Simulation summary

* ZrSiO4 [I4_1/amd, #141], point defect Bi_Zr: DD-RSH-CAM (remark: a charge may not be stable; this method missed its lab check on levels) zero-phonon line for electron capture in charge state 0 5.21 eV, Franck–Condon relaxation energy on electron trapping by the 0 charge state 1.09 eV, mean phonon energy of the q → q − 1 electron-capture transition with q = 0 92 meV, lower bound on the HR factor for electron capture at charge 0 11.9, classical activation energy for non-radiative electron capture by a centre of charge 0 3.87 eV, emission peak energy for radiative electron capture in charge state 0 4.11 eV